Within r2SCAN, Mg4Ir2InSi in P-6m2 is found to have a density of states at the Fermi energy including spin-orbit interaction of 0.57 per eV per atom.